ordered ScAl₀.₅Ga₀.₅O₃ (space group R3, no. 146) ((0001)-plane biaxial strain: +3.6%, cell clamped out of plane) was studied in HSE06, where its calculated energy band gap equals 5.18 eV.